First-principles data

1. initially clean GaN(10-10) with 6.1 adsorbed HCl molecules per nm², surface unit cell of 0.99 nm²: r2SCAN+rVV10 (remark: from a provisional projection) bond-averaged H-N ICOHP for added H atoms with N coordination number 1 -8.62 eV, mean ICOBI per H–N bond, added H with 1 N neighbours 0.83
2. originally pristine β-phase Si3N4(10-10) surface that has adsorbed 3.0 HCl per square nanometer, surface unit cell of 1.32 nm²: r2SCAN+rVV10 (remark: a rebuilt layer, which a real surface needn't reach; from a provisional projection) bond-averaged H-N ICOHP for added H atoms with N coordination number 1 -8.59 eV, mean ICOBI per H–N bond, added H with 1 N neighbours 0.83
3. AlN(10-10), with one OH on each top Al and one H on each top N, after adsorbing 2.2 HF per nm², surface unit cell of 0.93 nm²: r2SCAN+rVV10 (remark: a rebuilt layer, which a real surface needn't reach; from a provisional projection; the starting surface has a lower form) bond-averaged H-N ICOHP for added H atoms with N coordination number 1 -8.80 eV, mean ICOBI per H–N bond, added H with 1 N neighbours 0.87
4. H-covered TiN(100) at a coverage of 16.8 H atoms/nm², starting from the clean surface, surface unit cell of 0.71 nm²: r2SCAN+rVV10 (remark: a rebuilt layer, which a real surface needn't reach; from a provisional projection) bond-averaged H-N ICOHP for added H atoms with N coordination number 1 -8.86 eV, mean ICOBI per H–N bond, added H with 1 N neighbours 0.84